- anatase TiO2 with 2 La for Ti and 2 Cl for O in 8 formula units, lowest arrangement found, stress-free, space group P-1, the ideal anatase cell's axes a ≤ b: r²SCAN+rVV10 (remark: not checked against measurements; the anatase cell is probably only metastable; the anatase cell is partly reconstructed) cell length a 3.893 Å, b-axis length 3.936 Å, c-axis lattice constant 11.119 Å, cell volume per formula unit 41.47 Å^3, max. cell-angle deviation from 90° 11.6 deg